Computed values

We ran RPA@r²SCAN on tetragonal Ca₂HfO₄ (I4/mmm, no. 139) and found that its formation energy is -3.38 eV per atom. When trigonal IrAgCuAl₅ (P3m1, no. 156) is calculated with WC (remark: doubtful: it includes the strain energy of another functional's geometry), the formation energy is -0.31 eV per atom. When rhombohedral Pt₅Au₃ (R3̄m, no. 166) is calculated with DFT-PBEsol, the formation energy is 0.04 eV per atom. We ran DFT (LDA) on tetragonal Ni₄GeSi (P4/mmm, no. 123) (remark: doubtful: it includes the strain energy of another functional's geometry) and found that its formation energy is -0.33 eV per atom. When LaCrCl2F4 (I4/mmm) (spins ferromagnetic) is calculated with DFT-r2SCAN, the formation energy is -3.15 eV per atom. We ran DFT-r2SCAN on tetragonal OsCoSn₄ (I422, no. 97) and found that its formation energy is 0.11 eV per atom. We ran DFT-PBEsol on orthorhombic BaSnBi₂ (Cmcm, no. 63) and found that its formation energy is -0.48 eV per atom. We ran DFT-r2SCAN on orthorhombic VIrRhCo (Pmmm, no. 47) and found that its formation energy is -0.32 eV per atom. We ran DFT-r2SCAN on tetragonal Sc₄Fe₂O (I4/mmm, no. 139) and found that its formation energy is -0.68 eV per atom. When tetragonal Co₂PtTiSi₂ (P4̄m2, no. 115) is calculated with DFT-r2SCAN, the formation energy is -0.23 eV per atom. We ran DFT-HSE06 on orthorhombic Ti₃GaN (Cmcm, no. 63) and found that its formation energy is -1.15 eV per atom. We ran DFT (LDA) on orthorhombic Zr₅C₄O (Immm, no. 71) and found that its formation energy is -1.47 eV per atom. When monoclinic Pd₃Pt₃Ge₈ (Pm, no. 6) (Pm-ordered, unlike-pair fraction 50%) is calculated with DFT-r2SCAN, the formation energy is -0.31 eV per atom. When hexagonal Ti₃Pd₃Si₂Ge (P6̄, no. 174) is calculated with DFT-r2SCAN, the formation energy is -0.81 eV per atom. We ran DFT-HSE06 on CuScTe2 (I-42d) (remark: doubtful: it includes the strain energy of another functional's geometry) and found that its formation energy is -0.82 eV per atom. We ran LAK on cubic HfFe₄Zr (F4̄3m, no. 216) (remark: doubtful: it includes the strain energy of another functional's geometry) and found that its formation energy is -0.11 eV per atom. We ran DFT-HSE06 on orthorhombic Fe₂Te (Cmcm, no. 63) (remark: doubtful: it includes the strain energy of another functional's geometry) and found that its formation energy is 0.25 eV per atom. We ran RPA@r²SCAN on cubic TaCu₃ (Fm3̄m, no. 225) and found that its formation energy is 0.14 eV per atom. We ran r²SCAN+rVV10 on orthorhombic ZrGeO₄ (Pmmm, no. 47) (remark: doubtful: it includes the strain energy of another functional's geometry) and found that its formation energy is -2.72 eV per atom. When monoclinic SrSnSe₂ (Cm, no. 8) is calculated with DFT-PBEsol, the formation energy is -1.26 eV per atom. We ran DFT-PBEsol on monoclinic Ta₅Ni (C2/m, no. 12) and found that its formation energy is -0.02 eV per atom. We ran DFT-PBEsol on orthorhombic Ni₂CuIn₅ (Imm2, no. 44) and found that its formation energy is 0.01 eV per atom. When trigonal Ba₃Mg₂Cu₂As₄ (P3̄m1, no. 164) is calculated with DFT-PBEsol, the formation energy is -0.85 eV per atom. We ran DFT-PBEsol on CsCdAlP2 (C2/m) and found that its formation energy is -0.38 eV per atom.